| formula | symmetry | case | functional | remark | E_form [eV atom⁻¹] |
|---|---|---|---|---|---|
| PbSb2O6-type SrSb2O6 | P-31m | - | GGA-PBEsol | - | -2.02 |
| Co2Pt2PdMn2Ni | C2/m | - | r2SCAN+rVV10 | - | -0.30 |
| Hf2Co7 | C2/m | - | LDA | doubtful: it includes the strain energy of another functional's geometry | -0.28 |
| Sr2Fe2CP2 | C2/m | - | r²SCAN | - | -0.60 |
| Ca8Cu | Fm-3m | - | PET-OMat-S (machine-learned potential) | - | 0.00 |
| Ga3Al3P4As2 | P3m1 | - | GGA-PBEsol | - | -0.43 |
| PtRuNiSi3 | Pm | - | GGA-PBEsol | - | -0.60 |
| BaYCu2Sn2 | P-3m1 | - | AM05 | - | -0.53 |
| WTiSeS3 | - | two-dimensional (2D) nanosheet | HSE | doubtful: it includes the strain energy of another functional's geometry | -0.94 |
| TaWRuNi5 | Amm2 | - | r2SCAN+rVV10 | - | -0.19 |
| CsYS2 | R-3m | - | GGA-PBEsol | - | -1.90 |
| BeCu2ZrS4 | Ama2 | - | HSE | - | -1.01 |
| LaFeAl2O6 | P4/mmm | - | SCAN | not the ground state; doubtful: it includes the strain energy of another functional's geometry | -2.78 |
| CoNi3Ge2Si2 | Pm | - | MACE-MPA-0 (machine-learned potential) | - | -0.40 |
| PdCu4Mg3Zn | Fmm2 | - | MS1 | doubtful: it includes the strain energy of another functional's geometry | -0.19 |
| MnFeCo2Pt6 | P21/m | - | HSE | not the ground state; doubtful: it includes the strain energy of another functional's geometry | -0.51 |